We ran HSE06 hybrid DFT on CsSrBiBr6 (P312) and found that its calculated minimum direct band gap is 4.527 eV. We ran vdW-DF3-opt1 on tetragonal ordered ZrSe₀.₂₅S₀.₇₅ (I4mm) and found that its density of states within about 0.4 eV of the Fermi energy is 0.617 states/eV per atom. When monoclinic Cu₂ZnSiO₄ (C2/m) is calculated with PBE0, the calculated minimum direct band gap is 3.815 eV, the modulus of rigidity (Hill average) is 61.83 GPa, the polycrystalline Young's modulus (Hill) is 164.8 GPa, the ν_VRH is 0.333, the longitudinal wave velocity of the polycrystalline aggregate is 6.598 km/s and the S-wave velocity of the polycrystalline material is 3.302 km/s. When orthorhombic SrCaPt₂Cd (Imm2) is calculated with rev-vdW-DF2, the density of states within about 0.2 eV of the Fermi energy is 0.432 states/eV per atom.